Simulation summary

[DFT (PBEsol)] Hf3Ir2CuAl3 (P31m), Pt-for-Ir substitution, 1 out of 6: substitution energy = -0.28 eV
[DFT (PBEsol)] PrCrO4 (I41/amd), (110) surface, 7.7 Å film (remark: doubtful: the cell may not be fully relaxed): work function = 4.55 eV
[DFT (PBEsol)] Hf3RhCo2Al3, thin (10-10)-oriented layer, ~12 Å thick, indexed on the ordered crystal's axes, outermost Hf replaced by Ti: density of states within about 0.2 eV of the Fermi level = 0.794 states/eV per atom
[N12] rhombohedral BiFeO3 (R3c), Sb substituting for Fe, 1 in 8 (remark: doubtful: the moment doesn't fit the electron count, so bands are partly filled on this k-mesh): net spin moment of the cell = 3.632 μB, largest spin moment on one atom = 3.533 μB
[r2SCAN+rVV10] Ba2FeBiO6 (Fm-3m) (remark: not the ground state): density of states within about 0.2 eV of the Fermi level = 0.086 states/eV per atom, spin polarisation near the Fermi level = 56.34 %, largest spin moment on one atom = 2.835 μB
[hybrid DFT (HSE06)] Ca2Sc2Sb2P (I4/mmm), (100) surface, 7.2 Å film: density of states within about 0.2 eV of the Fermi level = 0.355 states/eV per atom
[DFT (LDA)] Fe4Al3, thin (001)-oriented layer, slab thickness ca. 10 Å, Miller indices {100} in the underlying cubic lattice, Ga substitution at the outermost Al positions: work function = 4.28 eV
[PET-MAD-S 1.6 (machine-learned potential)] SnGe2Se2Te (P3m1): shear modulus (Hill average) = 19.17 GPa, Young's modulus (Hill average) = 46.87 GPa, elastic constant C11 = 74.18 GPa, elastic constant C12 = 19.05 GPa, elastic constant C13 = 21.86 GPa, elastic constant C33 = 23.32 GPa
[HISS+SOC] Tl2HgSnTe4 (I-42m), (100) surface, 4.2 Å film: electron affinity = 4.59 eV
[DFT (PBEsol)] BeAl6P2As5 (C2), middle impurity pair (remark: doubtful): interaction energy of the pair (negative for attraction) = -0.129 eV
[optB88-vdW] Ba3Sr2Pd (Immm), In-for-Pd substitution, x_In = 25%: density of states within about 0.4 eV of the Fermi level = 1.111 states/eV per atom
[TPSS] HfTi2TaS2Te5Se (Pm): density of states within about 0.4 eV of the Fermi level = 0.467 states/eV per atom